Calculated properties

According to r2SCAN meta-GGA, Ti$_{4}$AlC$_{2}$Se in P$\bar{6}$m2, hexagonal has a dip position in the reflection spectrum of 410 nm and a reflectance R(λ$_{dip}$) of 40 %.

According to r2SCAN+rVV10, MgN$_{2}$Cl$_{2}$ in C2/m, monoclinic has a conduction-band effective mass of 2.50 m_0.